Calculated properties

TASK run on strontium aluminum sulfide (SrAl₂S₄) (Cccm, No. 66) finished: theoretical direct–fundamental bandgap difference (TASK) = 0.01 eV
TASK run on Ba₂Ge₂MgO₇ (P-42₁m, No. 113) finished: theoretical direct–fundamental bandgap difference (TASK) = 0.11 eV
TASK run on Sr3Si2As4 (C2/c) finished: theoretical direct–fundamental bandgap difference (TASK) = 0.04 eV